DFT results

formula, symmetry, case, theory, result
AuSnSb, "P3m1, trigonal", -, r2SCAN, D(E) averaged from about 0.4 eV below to about 0.4 eV above EF 0.511 states/eV per atom
Y3Ag8, "C2/m, monoclinic", -, MS0, D(E) averaged from about 0.4 eV below to about 0.4 eV above EF 0.436 states/eV per atom
Ba3SrMg8, "R3m, rhombohedral", -, PBEsol, D(E) averaged from about 0.4 eV below to about 0.4 eV above EF 0.871 states/eV per atom
delta-chromium metal, -, -, LDA, D(E) averaged from about 0.4 eV below to about 0.4 eV above EF 0.861 states/eV per atom
HfVS2Se2, -, "vanadium-site bismuth (Bi(V)) in a sheet, 1 of 6 replaced", PBEsol, D(E) averaged from about 0.4 eV below to about 0.4 eV above EF 0.432 states/eV per atom; DOS spin polarization near EF 62.01 %; cell spin magnetic moment 4.308 μ_B; highest spin moment of any atom 1.053 μ_B
TaSi2C3, "Cm, monoclinic", -, r2SCAN, D(E) averaged from about 0.4 eV below to about 0.4 eV above EF 0.249 states/eV per atom
Zr3Ni2Si4, "C2/m, monoclinic", "neutral silicon vacancy defect (VSi) (4-fold site), periodic cell with 27 atoms", PBEsol, D(E) averaged from about 0.4 eV below to about 0.4 eV above EF 0.491 states/eV per atom
SrRuGe3, "I4mm, tetragonal", -, PBEsol, D(E) averaged from about 0.4 eV below to about 0.4 eV above EF 0.543 states/eV per atom